According to DFT (PBEsol), Sc4PAsBiSb (P2/m) has a V/N of 22 Å3/atom.
At the rMS-RPBEl level, Ag2Al2SeS3 (C2) shows an AgAlSe2–AgAlS2 mixing energy (I-42d endmembers as reference) of 3.960 meV atom⁻¹.